First-principles data

Ni3Sn2Sb(100) surface (Cmcm), 17.7 Å thick film | r2SCAN | work function 4.6 eV
Nb4W3 (Cm), (010) surface, 4.8 Å film | EV93 | work function 3.1 eV